Computed values

When the etch step CH2F2(g) → CH2F (on 1 O and 1 Sr) + F (on 2 Sr) (CH2F2 breaking its C-F bond) on (001)-oriented tetragonal SrTiO3 with a clean SrO-terminated surface (1.21 nm² surface cell) is calculated with transition-state theory on rev-vdW-DF2//r2SCAN+rVV10 (remark: not checked against measurements), the log10 of the gas-surface reaction rate per open site in s⁻¹ at 1 Torr and 25 °C, gas phase as the initial state is -19.9, the log10 of the gas-surface reaction rate per open site in s⁻¹ at 1 Torr and 250 °C, gas phase as the initial state is -10.6, the log10 of the gas-surface reaction rate per open site in s⁻¹ at 1 Torr and 600 °C, gas phase as the initial state is -5.4, the base-10 logarithm of the forward rate constant in s⁻¹ at 25 °C, with the adsorbed state as the initial state is -16.3, the base-10 logarithm of the forward rate constant in s⁻¹ at 250 °C, with the adsorbed state as the initial state is -4.0 and the base-10 logarithm of the forward rate constant in s⁻¹ at 600 °C, with the adsorbed state as the initial state is 2.6.
We ran transition-state theory with Eckart tunneling on r2SCAN-D4//ωB97X-D3(BJ) on the formation of MoF5 and CH3F from MoF6 and CH3 via gas-phase abstraction (remark: not checked against measurements) and found that its log10 of the high-pressure-limit rate constant (cm³ molecule⁻¹ s⁻¹) at 100 °C is -11.8, its log10 of the high-pressure-limit rate constant (cm³ molecule⁻¹ s⁻¹) at 200 °C is -11.8, its log10 of the high-pressure-limit rate constant (cm³ molecule⁻¹ s⁻¹) at 300 °C is -11.7 and its log10 of the high-pressure-limit rate constant (cm³ molecule⁻¹ s⁻¹) at 400 °C is -11.6.
We ran PBE0-D3(BJ)//ωB97X-D3(BJ) on the gas-phase dissociative electron attachment e⁻ + InMe(OH)2 → In(OH)2⁻ + CH3 (remark: not checked against measurements) and found that its thermodynamic threshold energy at 0 K is 0.26 eV.
When an O atom (neighbours Ga at 1.82 Å (which has 4 O), Ga at 1.96 Å (6 O), Zn at 1.97 Å (5 O)) in amorphous indium gallium zinc oxide with an atomic ratio of In:Ga:Zn = 1:2:1 (quenched, defect-free, sample ID 3, 1 eV broadening applied, energy calibrant: measured ZnO peak) is calculated with r2SCAN with a full core hole (remark: such values missed their lab check; a learned potential made the glass), the O K-edge XANES onset energy at σ = 0.25 Mb is 532.41 eV, the intensity-weighted mean energy of the O K-edge absorption (528–548 eV) is 538.61 eV, the O K-edge NEXAFS peak position (1st of 3) is 535.2 eV, the O K-edge absorption peak energy (2nd of 3 peaks) is 538.1 eV and the O K-edge XAS peak energy E_peak (3rd of 3) is 543.0 eV.